## triclinic C₁₆H₁₁Cl₃O₅ (P1̄)
r2SCAN+rVV10 results
electron density of states mass: 3.3 m_e
effective density of conduction states at 300 K: 1.5e+20 per cm³
distance to the next conduction band: 0.16 eV
hole mass: 10 m_e
hole density of states mass: 7.8 m_e
effective density of valence states at 300 K: 5.5e+20 per cm³

## monoclinic Hf₂TiNi₂Rh₂As₄ (Pm)
DFT (r2SCAN) results
elastic constant (C11): 232 GPa
elastic constant (C12): 114 GPa
elastic constant (C13): 106 GPa
elastic constant (C22): 229 GPa
elastic constant (C23): 124 GPa
elastic constant (C33): 262 GPa

## monoclinic Hf₄InN (P2/m)
DFT (r2SCAN) results
bulk modulus: 137 GPa

## tetragonal Ba₂Pd₄CuGa₃ (P4̄m2)
DFT (r2SCAN) results
resistivity times mean free path along worst axis: 28.3 ×10⁻¹⁶ Ω m²

## hexagonal ordered Rb₀.₅K₀.₅Se (P6̄2m)
r2SCAN+rVV10 results
nearest neighbours (Se–Se): 2.39 Å
nearest neighbours (Rb–Se): 3.36 Å
nearest neighbours (K–Se): 3.40 Å

## tetragonal KMnCl₂F (P4/mmm)
r2SCAN+U results
field gradient Vzz (K): 0.22 ×10²¹ V/m²
field gradient's asymmetry (K): 0.00
quadrupole coupling size (K): 0.325 MHz
highest NQR line (K): 0.163 MHz
field gradient Vzz (Mn): -6.27 ×10²¹ V/m²
field gradient's asymmetry (Mn): 0.00

## hexagonal LaNi₆Ge₄ (P6̄m2)
DFT (r2SCAN) results
mean Bader charge (La): 1.47 e
mean Bader charge (Ni): -0.15 e
mean Bader charge (Ge): -0.15 e

## tetragonal SrScIn (P4/nmm)
DFT (r2SCAN) results
remark: metallic, and in good metals electrons carry most of the heat
bulk over shear modulus: 1.69
longitudinal sound speed: 3.93 km/s
transverse sound speed: 2.26 km/s
mean sound speed: 2.51 km/s
Debye temperature: 234 K
minimum lattice thermal conductivity: 0.46 W/(m K)

## monoclinic Pb₄MnSb₃O₁₃ (Cm)
r2SCAN+U shifted to the HSE06 gap results
refractive index at 589 nm (at 27° from c): 2.31
refractive index at 589 nm (at 12° from a): 2.36
refractive index at 589 nm (at 14° from b): 2.36

## NiTa8C4S8 (R-3m)
DFT (r2SCAN) results
band centre from the Fermi level (filled shells, S 3p): -4.16 eV

## Ni3Sn (P63/mmc)
DFT (r2SCAN) results
permittivity at 633 nm (ε1): -6.0
permittivity at 633 nm (ε2): 18

## Ti2Ni2Ag (P4/mbm)
DFT (r2SCAN) results
absorption of a small sphere in water (400 to 700 nm): 12 μm²/μm³
absorption of a small sphere in water (700 to 1350 nm): 5.2 μm²/μm³

## triclinic Rb₂KHgF₆ (P1̄)
r2SCAN shifted to the HSE06 gap results
calculated onset above band gap: 0.09 eV
onset of direct absorption at 10 per μm: 3.97 eV
direct absorption at 589 nm: 0.00 per μm
efficiency of an ideal solar cell 0.5 μm thick by direct absorption: 9.9 %

## cubic Ba₄LaBi₃O₁₂ (Im3̄m)
DFT (r2SCAN) results
volume: 17.1 Å³/atom

## rhombohedral Rh₂PtCu (R3m)
DFT (r2SCAN) results
interband ε2 (3 eV): 13
interband ε2 (5 eV): 4.5

## tetragonal CuZn₂MnSe₄ (I4̄2m)
DFT (r2SCAN) results
bulk modulus: 63 GPa

## monoclinic Gd₂Co₃Ge₅ (C2/c)
DFT (r2SCAN) results
formation energy: -0.52 eV/atom

## cubic ScMgAgIn (F4̄3m)
DFT (r2SCAN) results
electrons per atom (filled shells, Sc 3d): 2.0
band centre from the Fermi level (filled shells, Sc 3d): -1.83 eV
electrons per atom (filled shells, Ag 4d): 9.8
band centre from the Fermi level (filled shells, Ag 4d): -5.35 eV
electrons per atom (filled shells, In 5s): 1.4
band centre from the Fermi level (filled shells, In 5s): -6.17 eV

## tetragonal BaMn₂Ge₂ (I4/mmm)
DFT (r2SCAN) results
bulk modulus: 58 GPa

## NaIF4 (I4/mcm)
DFT (r2SCAN) results
electron density of states mass: 1.2 m_e
effective density of conduction states at 300 K: 3.3e+19 per cm³
distance to the next conduction band: 0.11 eV
hole mass: 22 m_e
hole density of states mass: 26 m_e
effective density of valence states at 300 K: 3.3e+21 per cm³

## tetragonal SrCoRhGe₂ (I4̄m2)
DFT (r2SCAN) results
shear modulus: 56.0 GPa
Young's modulus: 136 GPa
Poisson ratio: 0.21
density: 7.14 g/cm³
hydrostatic bulk modulus: 75.7 GPa
universal anisotropy index: 0.69

## rhombohedral RbSb(AsO₄)₂ (R3̄)
DFT (r2SCAN) results
nearest neighbours (As–O): 1.63 Å
nearest neighbours (Sb–O): 1.97 Å
nearest neighbours (Rb–O): 3.06 Å

## tetragonal TaNb₁₄Zn (P4/mmm)
DFT (r2SCAN) results
electrons per atom (filled shells, Ta 5d): 3.9
band centre from the Fermi level (filled shells, Ta 5d): -1.79 eV
electrons per atom (filled shells, Nb 4d): 4.3
band centre from the Fermi level (filled shells, Nb 4d): -1.76 eV
electrons per atom (filled shells, Zn 3d): 9.9
band centre from the Fermi level (filled shells, Zn 3d): -7.15 eV

## tetragonal Ni₂CuGa₂ (P4/mbm)
DFT (r2SCAN) results
mean Bader basin volume (Ni): 12.2 Å³
mean Bader basin volume (Cu): 13.0 Å³
mean Bader basin volume (Ga): 12.2 Å³